First-principles data

When Ti6CoRu7Al2 in C2 is calculated with DFT-HSE06, the average volume per atom is 13.8 Å³/atom.